Simulation summary

compound	space group	functional	conduction-band effective mass [m_0]
Hf₂ZrN₂O₃	Amm2, no. 38	DFT (r2SCAN)	1.24